{"formula": "SbSe2", "sg": "R-3m, no. 166", "xc": "HSE06+D3(BJ)", "volume [Å³ per atom]": 25}
{"formula": "ordered Cs0.5K0.5InF3", "sg": "R3, no. 146", "case": "+1.6% biaxial strain parallel to (10-10)", "xc": "DFT (PBEsol)", "computed smallest direct gap [eV]": 3.231}
{"formula": "Ti3WO8", "sg": "Immm", "xc": "DFT (PBEsol)", "net magnetic moment [μB per atom]": 0.0}
{"formula": "V4C2AsSe", "sg": "P-6m2, no. 187", "xc": "optB86b-vdW", "density of states within about 0.2 eV of the Fermi level [states/eV per atom]": 0.698}
{"formula": "Ba3NbFe2S9", "sg": "P-3m1, no. 164", "case": "at a pressure of 1 GPa", "xc": "DFT (PBEsol)", "volume [Å³ per atom]": 20}
{"formula": "cubic zinc telluride", "case": "+2.4% [110]/[001] shear strain", "xc": "PBEsol+D3(BJ)", "computed band gap [eV]": 1.3, "lab value": "unstrained ZnTe (cubic, F-43m): band gap = 2.2 eV (298 K)"}
{"formula": "Cd3Hg3S4Te2", "sg": "P3m1, no. 156", "xc": "MACE-MPA-0 (machine-learned potential)", "volume [Å³ per atom]": 30}
{"formula": "Mo3Ru3Ga2", "sg": "R3m, no. 160", "case": "+3% biaxial strain parallel to (0001), zero out-of-plane strain", "xc": "DFT (PBEsol)", "density of states within about 0.2 eV of the Fermi level [states/eV per atom]": 0.478, "energy relative to the unstrained cell [meV/atom]": 42.50, "mean in-plane stress, positive in tension [GPa]": 14.67}